Computed values

rhombohedral Cu<sub>3</sub>K<sub>3</sub>Sb<sub>2</sub> in No. 166 was studied in DFT-PBEsol, where its C<sub>33</sub> equals 42.87 GPa, its C<sub>44</sub> equals 14.78 GPa, its Poisson's ratio from the Hill-averaged bulk and shear moduli equals 0.287, its longitudinal acoustic velocity (polycrystalline average) equals 2.994 km s⁻¹, its transverse elastic wave velocity in the polycrystal equals 1.637 km s⁻¹ and its θ<sub>D</sub> from the mean sound velocity equals 180.8 K.
Within rVV10, trigonal Hf<sub>3</sub>Se<sub>4</sub>Te<sub>2</sub> in No. 156 is found to have a C<sub>33</sub> of 42.56 GPa, a C<sub>44</sub> of 11.27 GPa and a Poisson's ratio from the Hill-averaged bulk and shear moduli of 0.237.
trigonal CGe<sub>8</sub>Si<sub>3</sub> in No. 156 was studied in DFT-PBEsol, where its C<sub>33</sub> equals 200.2 GPa, its C<sub>44</sub> equals 42.50 GPa, its Poisson's ratio from the Hill-averaged bulk and shear moduli equals 0.255, its H<sub>V</sub> (empirical estimate) equals 7.172 GPa, its longitudinal acoustic velocity (polycrystalline average) equals 5.560 km s⁻¹ and its transverse elastic wave velocity in the polycrystal equals 3.190 km s⁻¹.
Within DFT-PBEsol, Mg6Cu2Pd in P-3m1 is found to have a C<sub>33</sub> of 140.6 GPa, a C<sub>44</sub> of 22.06 GPa, a Poisson's ratio from the Hill-averaged bulk and shear moduli of 0.309, a longitudinal acoustic velocity (polycrystalline average) of 4.892 km s⁻¹, a transverse elastic wave velocity in the polycrystal of 2.569 km s⁻¹ and a θ<sub>D</sub> from the mean sound velocity of 331.1 K.
trigonal InNi<sub>2</sub>AgSb in No. 156 was studied in DFT-PBEsol, where its C<sub>33</sub> equals 186.4 GPa, its C<sub>44</sub> equals 52.10 GPa, its directionally averaged bare plasma frequency equals 4.806 eV, its free-carrier plasma energy in the ab plane equals 5.405 eV, its free-carrier plasma energy in the c direction equals 3.299 eV and its directionally averaged resistivity–mean free path product equals 14.20 10⁻¹⁶ Ω m².
GdRhH6 in R-3m was studied in hybrid DFT (HSE06), where its C<sub>33</sub> equals 128.5 GPa, its C<sub>44</sub> equals 40.27 GPa, its largest atomic spin magnetic moment equals 6.982 μ_B, its Poisson's ratio from the Hill-averaged bulk and shear moduli equals 0.238, its longitudinal acoustic velocity (polycrystalline average) equals 4.685 km s⁻¹ and its transverse elastic wave velocity in the polycrystal equals 2.746 km s⁻¹.
Within DFT-PBEsol, tetragonal zirconium oxide is found to have a C<sub>33</sub> of 311.5 GPa, a C<sub>44</sub> of 34.17 GPa, a Poisson's ratio from the Hill-averaged bulk and shear moduli of 0.322, a longitudinal acoustic velocity (polycrystalline average) of 6.905 km s⁻¹, a transverse elastic wave velocity in the polycrystal of 3.536 km s⁻¹ and a θ<sub>D</sub> from the mean sound velocity of 528.7 K. Experiment gives it a Poisson's ratio of 0.31 (298 K, partially stabilised with 3 mol% Y2O3). Experiment gives ZrO2 (phase not stated) a longitudinal speed of sound of 7020 m/s (ceramic, sample density 5.70 g/cm3) and a transverse speed of sound of 3.66 km/s (ceramic, sample density 5.70 g/cm3).
Within DFT-PBEsol, tetragonal AlAuBa<sub>2</sub>O<sub>4</sub> in No. 123 is found to have a C<sub>33</sub> of 189.3 GPa, a C<sub>44</sub> of 27.88 GPa, a 50th-percentile optical transition energy of 7.068 eV, a Poisson's ratio from the Hill-averaged bulk and shear moduli of 0.319, a longitudinal acoustic velocity (polycrystalline average) of 4.680 km s⁻¹ and a transverse elastic wave velocity in the polycrystal of 2.414 km s⁻¹.
Within DFT-PBEsol, tetragonal ZnAuAg<sub>2</sub>Ba in No. 107 is found to have a C<sub>33</sub> of 90.54 GPa, a C<sub>44</sub> of 22.07 GPa, a directionally averaged bare plasma frequency of 4.833 eV, a free-carrier plasma energy in the ab plane of 4.665 eV, a free-carrier plasma energy in the c direction of 5.152 eV and a directionally averaged resistivity–mean free path product of 15.68 10⁻¹⁶ Ω m².
Within hybrid DFT (HSE06), tetragonal InY<sub>2</sub>CaN in No. 123 is found to have a C<sub>33</sub> of 146.7 GPa, a C<sub>44</sub> of 67.98 GPa, a Poisson's ratio from the Hill-averaged bulk and shear moduli of 0.172, a longitudinal acoustic velocity (polycrystalline average) of 5.758 km s⁻¹, a transverse elastic wave velocity in the polycrystal of 3.623 km s⁻¹ and a θ<sub>D</sub> from the mean sound velocity of 420.2 K.
hexagonal AlNbZrC in No. 187 was studied in DFT-PBEsol, where its C<sub>33</sub> equals 263.1 GPa, its C<sub>44</sub> equals 117.0 GPa, its Poisson's ratio from the Hill-averaged bulk and shear moduli equals 0.233, its longitudinal acoustic velocity (polycrystalline average) equals 7.066 km s⁻¹, its transverse elastic wave velocity in the polycrystal equals 4.171 km s⁻¹ and its θ<sub>D</sub> from the mean sound velocity equals 551.9 K.
Within HISS, tetragonal CuPt<sub>4</sub> in No. 87 is found to have a C<sub>33</sub> of 315.4 GPa, a C<sub>44</sub> of 117.2 GPa, a Poisson's ratio from the Hill-averaged bulk and shear moduli of 0.365, a longitudinal acoustic velocity (polycrystalline average) of 4.204 km s⁻¹, a transverse elastic wave velocity in the polycrystal of 1.937 km s⁻¹ and a θ<sub>D</sub> from the mean sound velocity of 266.5 K.